crystal & symmetry & functional & ΔE_f [eV atom⁻¹] \\
\hline
Zn2Al3 & C2/m & r2SCAN & 0.06 \\
Ca2IrCu & Amm2 & r2SCAN & -0.25 \\
TlGdCu2F8 & I422 & r2SCAN & -2.69 \\
MgScZr2N4 & Imma & r2SCAN & -1.84 \\
MgIrP & P-62m & r2SCAN & -0.69 \\
LaTiRh2Al & I-4m2 & r2SCAN & -0.83 \\
ordered Hf2NiSb0.5P0.5 & Pm & r2SCAN & -0.77 \\
Bi4(BO3)4(O2) & P-1 & r2SCAN & -1.72 \\
La4PdSn8 & Pmm2 & r2SCAN & -0.75 \\
Tb6OsI10 & P-1 & r²SCAN+rVV10 & -1.41 \\
Cs2CaBr4 & I4/mmm & r²SCAN+rVV10 & -2.19 \\
NaEuTlSn & F-43m & r2SCAN & -0.46 \\